Calculated properties

Q: What does r2SCAN give for MnRh4CuIn2 (P4/mmm)?
A: The normalized volume derivative of the magnetic moment, (V/M)(dM/dV) is 0.45 and the bulk modulus −V(∂P/∂V) is 180 GPa.

Q: What does r2SCAN give for Ta3MoFe2 (P4/mmm, #123)?
A: The normalized volume derivative of the magnetic moment, (V/M)(dM/dV) is 2.28 and the bulk modulus −V(∂P/∂V) is 219 GPa.

Q: What does r2SCAN+rVV10 give for EuBi2 (Cmcm, #63)?
A: The normalized volume derivative of the magnetic moment, (V/M)(dM/dV) is 0.02 and the bulk modulus −V(∂P/∂V) is 42.6 GPa.

Q: What does r2SCAN+U give for NiPtHfO6 (P4_2nm, #102)?
A: The normalized volume derivative of the magnetic moment, (V/M)(dM/dV) is 2.66 and the bulk modulus −V(∂P/∂V) is 166 GPa.

Task: estimate the r2SCAN result for PrScSi (I4/mmm, #139) (remark: 4f moments left out).
Answer: normalized volume derivative of the magnetic moment, (V/M)(dM/dV) 0.13 and bulk modulus −V(∂P/∂V) 70.1 GPa

Q: What does r2SCAN+U give for Mg6MnCrO8 (P4/mmm, #123)?
A: The normalized volume derivative of the magnetic moment, (V/M)(dM/dV) is 0.01 and the bulk modulus −V(∂P/∂V) is 165 GPa.

Task: estimate the r2SCAN result for Nb2FeSi2 (Immm).
Answer: normalized volume derivative of the magnetic moment, (V/M)(dM/dV) 2.13 and bulk modulus −V(∂P/∂V) 199 GPa

Q: What does r2SCAN give for MoIrSi (Pnma)?
A: The normalized volume derivative of the magnetic moment, (V/M)(dM/dV) is 1.82 and the bulk modulus −V(∂P/∂V) is 273 GPa.

Q: What does r2SCAN give for Y5Mg4Al (P4/mmm, #123)?
A: The normalized volume derivative of the magnetic moment, (V/M)(dM/dV) is -0.69 and the bulk modulus −V(∂P/∂V) is 47.5 GPa.

Task: estimate the r2SCAN result for SrNiN (Pnma).
Answer: normalized volume derivative of the magnetic moment, (V/M)(dM/dV) 0.68 and bulk modulus −V(∂P/∂V) 75.4 GPa

Q: What does r2SCAN give for Cr2MnZnN (Amm2)?
A: The normalized volume derivative of the magnetic moment, (V/M)(dM/dV) is 0.81 and the bulk modulus −V(∂P/∂V) is 125 GPa.

Q: What does r2SCAN give for Nb6PdGa (Pm-3, #200)?
A: The normalized volume derivative of the magnetic moment, (V/M)(dM/dV) is 0.96 and the bulk modulus −V(∂P/∂V) is 183 GPa.

Q: What does r2SCAN give for La2YGa (Cmcm)?
A: The normalized volume derivative of the magnetic moment, (V/M)(dM/dV) is 1.29 and the bulk modulus −V(∂P/∂V) is 32.5 GPa.

Q: What does r2SCAN give for Mn2VGe (Fm-3m, #225)?
A: The normalized volume derivative of the magnetic moment, (V/M)(dM/dV) is 0.99 and the bulk modulus −V(∂P/∂V) is 109 GPa.

Task: estimate the r2SCAN result for ordered V3Ga0.5Al0.5 (Amm2, #38).
Answer: normalized volume derivative of the magnetic moment, (V/M)(dM/dV) 6.25 and bulk modulus −V(∂P/∂V) 154 GPa

Task: estimate the r2SCAN result for MgMnRh2 (Fm-3m).
Answer: normalized volume derivative of the magnetic moment, (V/M)(dM/dV) 0.56 and bulk modulus −V(∂P/∂V) 152 GPa

Task: estimate the r2SCAN result for Pd2Pt3 (I4/mmm, #139).
Answer: normalized volume derivative of the magnetic moment, (V/M)(dM/dV) 7.71 and bulk modulus −V(∂P/∂V) 227 GPa

Q: What does r2SCAN give for NiRh2Pt (I-4m2)?
A: The normalized volume derivative of the magnetic moment, (V/M)(dM/dV) is 3.13 and the bulk modulus −V(∂P/∂V) is 252 GPa.

Task: estimate the r2SCAN result for Ba5Mg (P4/mmm, #123).
Answer: normalized volume derivative of the magnetic moment, (V/M)(dM/dV) 0.23 and bulk modulus −V(∂P/∂V) 9.7 GPa

Experimentally, Ba2YCu4O8 (Cmmm) has a bulk modulus of 120 GPa (adiabatic).
Q: What does r2SCAN give for YBCO-124 (Ba2YCu4O8)?
A: The normalized volume derivative of the magnetic moment, (V/M)(dM/dV) is 0.20 and the bulk modulus −V(∂P/∂V) is 112 GPa.

Task: estimate the r2SCAN result for YFeRu (Imma).
Answer: normalized volume derivative of the magnetic moment, (V/M)(dM/dV) 1.18 and bulk modulus −V(∂P/∂V) 129 GPa

Q: What does r2SCAN+U give for cubic SrVO3 (Pm-3m)?
A: The normalized volume derivative of the magnetic moment, (V/M)(dM/dV) is 0.94 and the bulk modulus −V(∂P/∂V) is 196 GPa.

Q: What does r2SCAN give for BaFeRuAs2 (I-4m2, #119)?
A: The normalized volume derivative of the magnetic moment, (V/M)(dM/dV) is 0.60 and the bulk modulus −V(∂P/∂V) is 74.6 GPa.

Q: What does r2SCAN give for Mn6Ni16Si7 (Fm-3m, #225)?
A: The normalized volume derivative of the magnetic moment, (V/M)(dM/dV) is 0.67 and the bulk modulus −V(∂P/∂V) is 180 GPa.